Pt4Ge3Si3 in P-6m2, neutral platinum self-interstitial (Pt_i), 30 atoms per supercell | PBE | maximum host-atom displacement 0.247 angstrom
SnCdTe2 (11-20) in R-3m, 6.5 Å thick film | PET-OMat-S (machine-learned potential) | γ_surf 0.30 J/m2
silicon nitride, (0001)-oriented film, ≈7 Å thick, N → Sb substitution at the outermost N sites | HSE06@PBE | ionization potential 5.72 eV
NiFe (001) in C2/m, 8.5 Å thick film | vdW-DF-C09 (remark: doubtful: it includes the strain energy of another functional's geometry) | γ_surf 3.31 J/m2